DFT results

## (1 0 0) intermetallic BaMgPt<sub>2</sub>Al surface (I-4m2, no. 119), d<sub>slab</sub> = 8.6 Å
r2SCAN+SOC results
work function: 3.28 eV

## BaRuIrGe2 (I-4m2)
GGA-PBEsol results
ΔE<sub>f</sub>: -0.56 eV per atom

## Nb4B2SnS (P-6m2), (11-20) surface, 8.2 Å film
r²SCAN results
surface energy: 2.50 J m-2

## (1 0 0) Y<sub>4</sub>AsTe<sub>3</sub> surface (I4/mmm, no. 139), d<sub>slab</sub> = 15.0 Å
GGA-PBEsol results
surface energy: 0.47 J m-2

## Cs3ReO4 (I-42m), (100) surface, 10.1 Å film
r²SCAN results
CBM depth below vacuum: 2.03 eV

## Sc3Zr3FeBi2 (P-62m)
GGA-PBEsol results
ΔE<sub>f</sub>: -0.43 eV per atom

## scandium indium aluminum nitride (Sc<sub>2</sub>InAl<sub>2</sub>N<sub>5</sub>) (Imm2, no. 44), (0 1 0) face, d<sub>slab</sub> = 8.8 Å
HSE results
surface energy: 1.01 J m-2

## Zr<sub>6</sub>CO<sub>2</sub>, slab cut parallel to the (10-10) plane, thickness: approx. 15 Å, indexing: ordered cell, substitution: Se for outermost O
HSE results
calculated band gap E<sub>g</sub>: 0.00 eV

## cobalt sesquiselenide, slab cut parallel to the (0001) plane, around 10 angstroms thick, outermost cobalt swapped out for chromium
HSE results
calculated band gap E<sub>g</sub>: 0.00 eV

## Pb<sub>4</sub>O<sub>2</sub>SBr<sub>2</sub> (C2/m, no. 12), 2D slab, 2 monolayers
rVV10 results
calculated E<sub>g</sub> (direct): 1.935 eV

## (1 0 1) sodium aluminum hydride surface (I4<sub>1</sub>/a, no. 88), d<sub>slab</sub> = 4.5 Å
r2SCAN+D3(BJ)-ATM results
CBM depth below vacuum: 1.36 eV

## MgAuIn (F-43m), Ag substituting for In, 1 in 16
r²SCAN results
remark: doubtful
substitutional energy: 0.71 eV